Simulation summary

Be2YTaSi2 (P-3m1), Lu substituting for Y, 1 in 4 / DFT-PBEsol / DOS within ~0.4 eV of EF: 0.211 states/eV per atom
ordered Cs0.75Rb0.25AsO2 (Pm) / PBE+D3(BJ) / directionally averaged hole effective mass (harmonic mean): 3.617 m_0 / energy of mixing ΔE_mix (reference states: RbAsO2 and CsAsO2, both in space group Pbcm): 3.764 meV atom⁻¹
ScInO3 (scandium indium oxide) (R3c) / DFT-PBEsol / minimum optical phonon frequency ω_min at the Γ point (imaginary modes negative): 141.7 cm^-1 / one-third of the trace of the high-frequency dielectric tensor: 4.788
Ge2Si5 (Imm2), neutral silicon antisite on the germanium site (site 3 of 4), Si-rich case, periodic cell with 28 atoms / MACE-MPA-0 (machine-learned potential) / E_f: 0.0 eV
Pt2IrNiSi4 (Pm) / SevenNet-0 (machine-learned potential) / V/N: 14 Å³/atom
Ti-Co-Al compound TiCo2Al (P4/mmm) / DFT-PBE / DOS within ~0.2 eV of EF: 0.699 states/eV per atom / Fermi velocity averaged over the Fermi surface: 2.773 10⁵ m/s
BiBr3 (C2/m), sheet, 1 layer / r2SCAN+D3(BJ) / cleavage energy Ecl: 0.2 J/m^2
SrPtSi (strontium platinum silicide) (P213), (001) face, slab thickness = 6.5 Å / PET-MAD-S 1.6 (machine-learned potential) / γ_surf: 1.2 J/m^2
CuSi2N3(110) (Cmc21), slab thickness = 9.5 Å / hybrid DFT (HSE06) / electron affinity χ: 2.0 eV
Ge4SOSeTe (Pm) / DFT (LDA) (remark: doubtful) / directionally averaged hole effective mass (harmonic mean): 0.452 m_0
SnSi5 (P-3m1), In substituting for Si (site 4 of 5), 1 in 30 / DFT (r2SCAN) / energy of substitution: 0.8 eV
In3Al3SbP2As3 (P31m), tin replacing aluminum, substituted fraction x = 1/9 / DFT-PBE (remark: doubtful: it includes the strain energy of another functional's geometry) / energy of substitution: 1.3 eV